Simulation summary

DFT-r2SCAN gives an O atom (bonded to 1 In, 1 Ga and 2 Zn; 3.11 Å from the defect) at interstitial H (charge -1; as H on metal; nearest metals Zn at 1.6 Å, Zn at 1.7 Å, In at 2.3 Å, Ga at 3.3 Å and Zn at 3.5 Å) in low-density non-crystalline InGaZnO4 (mass density 5.53 g/cm³) (remark: not checked against measurements; a learned potential made the glass; usually not the lowest form at this charge; without the cell's charged background, about 0.2 eV higher per unit of positive charge; with the core hole its sign may differ) an initial-state O 1s binding energy relative to the average for oxygen in the defect-free film of -0.13 eV and an initial-state O 1s core-level shift (CLS) from the same atom's binding energy in the pristine structure of -0.14 eV.

DFT-r2SCAN gives an O atom (bonded to 1 In, 1 Ga and 2 Zn; 3.20 Å from the defect) at an O vacancy holding one H (charge +1; as H on metal; the missing O was bonded to 3 In and 1 Zn; nearest metals In at 2.0 Å, In at 2.2 Å, Zn at 2.3 Å, In at 2.4 Å and Zn at 3.2 Å) in amorphous multicomponent oxide with In, Ga and Zn cations in a mole ratio of 4:1:1 (remark: not checked against measurements; a learned potential made the glass; without the cell's charged background, about 0.2 eV higher per unit of positive charge; with the core hole its sign may differ) an initial-state O 1s binding energy relative to the average for oxygen in the defect-free film of 0.02 eV and an initial-state O 1s core-level shift (CLS) from the same atom's binding energy in the pristine structure of 0.14 eV.

DFT-r2SCAN gives an O atom (bonded to 3 Ga; 3.10 Å from the defect) at an O vacancy (charge +2; the missing O was bonded to 3 Ga; nearest metals Ga at 2.1 Å, Ga at 2.1 Å, Ga at 2.3 Å, Ga at 2.7 Å and Ga at 3.1 Å) in am-Ga2O3 (remark: not checked against measurements; a learned potential made the glass; without the cell's charged background, about 0.2 eV higher per unit of positive charge; with the core hole its sign may differ) an initial-state O 1s binding energy relative to the average for oxygen in the defect-free film of 0.03 eV and an initial-state O 1s core-level shift (CLS) from the same atom's binding energy in the pristine structure of 0.10 eV.

DFT-r2SCAN gives an O atom (bonded to 4 Zn; 2.90 Å from the defect) at an O vacancy (charge 0; the missing O was bonded to 1 Ga and 3 Zn; nearest metals Ga at 1.6 Å, Zn at 1.8 Å, Zn at 2.5 Å, Zn at 2.7 Å and Ga at 3.6 Å) in a-Ga-Zn-O (cation ratio Ga:Zn = 1:1) (remark: not checked against measurements; a learned potential made the glass; with the core hole its sign may differ) an initial-state O 1s binding energy relative to the average for oxygen in the defect-free film of -0.44 eV and an initial-state O 1s core-level shift (CLS) from the same atom's binding energy in the pristine structure of 0.07 eV.

DFT-r2SCAN predicts that an O atom (bonded to 2 Ga and 1 Zn; 3.98 Å from the defect) at an O vacancy holding one H (charge -1; as H on metal; the missing O was bonded to 3 Ga; nearest metals In at 1.6 Å, Zn at 1.7 Å, In at 2.6 Å, Ga at 2.7 Å and Zn at 3.9 Å) in amorphous multicomponent oxide with In, Ga and Zn cations in a mole ratio of 1:2:1 (remark: not checked against measurements; a learned potential made the glass; metals trap two of the electrons, and in HSE06 such forms are almost never as stable as charge +1; without the cell's charged background, about 0.2 eV higher per unit of positive charge; with the core hole its sign may differ) has an initial-state O 1s binding energy relative to the average for oxygen in the defect-free film of 0.16 eV and an initial-state O 1s core-level shift (CLS) from the same atom's binding energy in the pristine structure of -0.04 eV.

DFT-r2SCAN predicts that an O atom (bonded to 2 In and 1 Ga; 3.19 Å from the defect) at an O vacancy holding one H (charge -1; as H on metal; the missing O was bonded to 1 In, 1 Ga and 1 Zn; nearest metals Zn at 1.5 Å, Ga at 1.6 Å, In at 2.4 Å, Ga at 3.1 Å and Zn at 3.3 Å) in amorphous In-Ga-Zn oxide (In:Ga:Zn = 1:3:2) (remark: not checked against measurements; a learned potential made the glass; the structure isn't a minimum in HSE06; metals trap two of the electrons, and in HSE06 such forms are almost never as stable as charge +1; without the cell's charged background, about 0.2 eV higher per unit of positive charge; with the core hole its sign may differ) has an initial-state O 1s binding energy relative to the average for oxygen in the defect-free film of -0.61 eV and an initial-state O 1s core-level shift (CLS) from the same atom's binding energy in the pristine structure of -0.13 eV.

DFT-r2SCAN predicts that an O atom (bonded to 1 In, 1 Ga and 2 Zn; 2.72 Å from the defect) at interstitial H (charge +1; as a hydroxyl; nearest metals Zn at 2.4 Å, Ga at 2.4 Å, Ga at 2.5 Å, Ga at 2.5 Å and Zn at 2.6 Å) in amorphous In-Ga-Zn oxide (In:Ga:Zn = 1:3:6) (remark: not checked against measurements; a learned potential made the glass; includes a lasting rearrangement of the glass; without the cell's charged background, about 0.2 eV higher per unit of positive charge; with the core hole its sign may differ) has an initial-state O 1s binding energy relative to the average for oxygen in the defect-free film of 0.24 eV and an initial-state O 1s core-level shift (CLS) from the same atom's binding energy in the pristine structure of -0.32 eV.

DFT-r2SCAN gives an O atom (bonded to 3 In and 1 Zn; 2.46 Å from the defect) at interstitial H (charge -1; as H on metal; nearest metals In at 1.9 Å, In at 2.1 Å, Ga at 2.2 Å, Zn at 3.0 Å and Zn at 3.1 Å) in amorphous multicomponent oxide with In, Ga and Zn cations in a mole ratio of 5:1:3 (remark: not checked against measurements; a learned potential made the glass; usually not the lowest form at this charge; without the cell's charged background, about 0.2 eV higher per unit of positive charge; with the core hole its sign may differ) an initial-state O 1s binding energy relative to the average for oxygen in the defect-free film of -0.34 eV and an initial-state O 1s core-level shift (CLS) from the same atom's binding energy in the pristine structure of -0.21 eV.

DFT-r2SCAN predicts that an O atom (bonded to 3 In and 1 Zn; 3.89 Å from the defect) at interstitial H (charge -1; as H on metal; nearest metals In at 1.8 Å, Zn at 1.9 Å, In at 2.5 Å, In at 2.8 Å and Zn at 2.8 Å) in a-In-Zn-O (cation ratio In:Zn = 1:1) (remark: not checked against measurements; a learned potential made the glass; usually not the lowest form at this charge; without the cell's charged background, about 0.2 eV higher per unit of positive charge; with the core hole its sign may differ) has an initial-state O 1s binding energy relative to the average for oxygen in the defect-free film of 0.42 eV and an initial-state O 1s core-level shift (CLS) from the same atom's binding energy in the pristine structure of -0.12 eV.

DFT-r2SCAN predicts that an O atom (bonded to 1 In and 2 Ga; 2.74 Å from the defect) (the higher in shift of 2 such) at an O vacancy (charge 0; the missing O was bonded to 1 In and 2 Ga; nearest metals Ga at 1.5 Å, Ga at 1.6 Å, In at 2.3 Å, In at 3.5 Å and Ga at 3.6 Å) in a-In-Ga-O (cation ratio In:Ga = 1:1) (remark: not checked against measurements; a learned potential made the glass; includes a lasting rearrangement of the glass; with the core hole its sign may differ) has an initial-state O 1s binding energy relative to the average for oxygen in the defect-free film of 0.44 eV and an initial-state O 1s core-level shift (CLS) from the same atom's binding energy in the pristine structure of -0.01 eV.

DFT-r2SCAN predicts that an O atom (bonded to 1 In, 1 Ga and 2 Zn; 3.35 Å from the defect) at an O vacancy (charge 0; the missing O was bonded to 1 Ga and 3 Zn; nearest metals Ga at 1.4 Å, Zn at 1.7 Å, Zn at 2.0 Å, Zn at 2.2 Å and In at 2.9 Å) in amorphous multicomponent oxide with In, Ga and Zn cations in a mole ratio of 1:1:2 (remark: not checked against measurements; a learned potential made the glass; with the core hole its sign may differ) has an initial-state O 1s binding energy relative to the average for oxygen in the defect-free film of 0.51 eV and an initial-state O 1s core-level shift (CLS) from the same atom's binding energy in the pristine structure of 0.06 eV.

DFT-r2SCAN predicts that an O atom (bonded to 1 In and 2 Zn; 3.54 Å from the defect) at an O vacancy holding two H (charge +2; as one H on metal and a hydroxyl; the missing O was bonded to 2 In and 2 Zn; nearest metals In at 2.2 Å, In at 2.6 Å, Zn at 2.7 Å, Zn at 3.0 Å and In at 3.8 Å) in amorphous In-Ga-Zn oxide (In:Ga:Zn = 2:1:2) (remark: not checked against measurements; a learned potential made the glass; the structure isn't a minimum in HSE06; without the cell's charged background, about 0.2 eV higher per unit of positive charge; with the core hole its sign may differ) has an initial-state O 1s binding energy relative to the average for oxygen in the defect-free film of -0.19 eV and an initial-state O 1s core-level shift (CLS) from the same atom's binding energy in the pristine structure of -0.09 eV.